DFT results

Formula	Case	Theory	Remark	Isotropic hyperfine coupling a_iso of gallium-69 [MHz]	Principal ⁶⁹Ga hyperfine coupling constant of smallest magnitude [MHz]	Intermediate-magnitude principal component of the gallium-69 hyperfine interaction [MHz]	Principal value of A(⁶⁹Ga) with the largest magnitude [MHz]
amorphous InGaZnO₄ (a-InGaZnO₄)	Ga atom (neighbours O at 1.81, 1.84 and 1.96 Å; nearest metal Ga at 2.98 Å; 1.98 Å from the defect) with the most spin in its sphere at an O vacancy (charge +1; the missing O was bonded to 1 In, 2 Ga and 1 Zn; nearest metals Ga at 2.0 Å, In at 2.4 Å, Ga at 2.5 Å, Ga at 2.8 Å and Zn at 2.9 Å)	LAK on r2SCAN geometries	not checked against measurements; a learned potential made the glass; it may ionize in a larger cell; the isotropic part lacks core polarization; this form is never the stable one in HSE06	2422	2352	2355	2560